Calculated properties

r2SCAN meta-GGA predicts that monoclinic SiO2 [P21, No. 4] (remark: the crystal is unstable) has an exothermicity of the reaction with ice of 7.54 eV per molecule. r2SCAN+rVV10 predicts that Cd4SeS3 [Pmn21] has a net magnetic moment μ of 0.0 Bohr magnetons per atom. HSE06 hybrid DFT predicts that wurtzite BeTe [P63mc] has a calculated direct band gap of 3.51 eV. When BeTe (F-43m) is measured, the smallest direct gap is 4.2 eV. Boltzmann equation in r2SCAN predicts that rhombohedral Li2ScMgSnSb [R3m, No. 160] (remark: without scattering by electrons) has a ratio of maximum to minimum directional lattice thermal conductivity at 300 K from the Boltzmann transport equation with the r2SCAN functional of 1.07, a minimum over directions of the lattice thermal conductivity κl at 300 K from r2SCAN Boltzmann transport of 1.72 W/m·K, a lattice thermal conductivity (κxx + κyy + κzz)/3 at 300 K (r2SCAN, BTE) of 1.76 W/m·K and a r2SCAN orientationally averaged lattice thermal conductivity κ_lat for 50 nm grains at 300 K of 1 W/m·K. linear response in r2SCAN predicts that cubic Ti3Ge [Pm-3m, No. 221] has an electron-phonon coupling constant λ of 0.66. HSE06 hybrid DFT gives rhombohedral TlYTe2 [R-3m, No. 166] a calculated direct band gap of 1.92 eV and a calculated energy gap including spin-orbit interaction of 0.90 eV. r2SCAN+rVV10 predicts that rhombohedral CuCrSe2 [R3m, No. 160] has a largest site-resolved magnetic moment of 2.93 μ_B, a magnetization of 0.00 T and a magnetic energy difference ΔE = E_other − EFM (lowest-energy other order) of -3 meV per magnetic atom. r2SCAN meta-GGA predicts that trigonal Mg4W3Mo3O16 [P3m1, No. 156] has a net magnetic moment μ of 0.0 Bohr magnetons per atom. r2SCAN meta-GGA predicts that the tetragonal CuMnS2(102) surface [I-42d, No. 122] has a surface energy of 0.6 J/m². r2SCAN's bands fitted to HSE06's (with spin-orbit coupling) gives monoclinic ordered SnTe0.2S0.8 [Cc, No. 9] (temperature: 600, bands: hse06, carriers: holes, doping: 19) an Eg used (HSE06+SOC) of 1.34 eV. r2SCAN meta-GGA predicts that trigonal Po2Te [P-3m1, No. 164] has a root mean square Fermi velocity of 12.52 10⁵ m/s, an ωp,a of 7.22 eV, a plasma energy along the b direction of 7.22 eV and a ħω_p,c of 7.58 eV. r2SCAN meta-GGA predicts that half-Heusler HfRhSb has a net magnetic moment μ of 0.0 Bohr magnetons per atom. r2SCAN meta-GGA predicts that rhombohedral K2ZnSb [R3m, No. 160] has a bulk modulus K of 14 GPa. the Boltzmann equation for a metal (on r2SCAN's electron-phonon coupling, with PBEsol's spin-orbit correction) gives cubic Ta3Al2C [P4132, No. 213] an electron mean free path λ at 300 K (r2SCAN, with any SOC correction) of 4.6 nm, a ρph(300 K) from r2SCAN with any SOC correction of 96.33 micro-ohm cm, a 300 K resistivity of 8-nm-wide square nanowires from r2SCAN, corrected for spin-orbit interaction where applicable of 152.6 micro-ohm cm, a Drude relaxation time at 300 K (r2SCAN, with any spin-orbit correction) of 13.6 fs, a r2SCAN electrical resistivity anisotropy ratio (max/min, including any SOC correction) of 1.00 and an electrical resistivity due to phonon scattering at 300 K in the direction of highest conductivity (r²SCAN plus any spin-orbit coupling correction) of 96.33 micro-ohm cm. r2SCAN meta-GGA gives the hexagonal RbYTe2(10-11) surface [P63/mmc, No. 194] a surface energy of 0.4 J/m². r2SCAN+rVV10, from the Fermi surface gives Y5AsTe4 [I4/mmm] an average plasma frequency of 3.72 eV.